First-principles data

PBEsol run on (001)-oriented cubic zirconium(III) nitride surface, 13.7 Å thick layer finished: avg. NN distance rNN = 2.225 angstrom, distance between the top and bottom atomic planes of the slab = 11.50 angstrom, minimum interatomic distance = 2.132 angstrom
PBE+D3(BJ) run on ZrTiSe3Te [Pm], 2D sheet, number of layers: 5 finished: avg. NN distance rNN = 2.618 angstrom, vertical distance between the top and bottom atoms = 28.24 angstrom, mean interlayer spacing ⟨d⟩ = 6.180 angstrom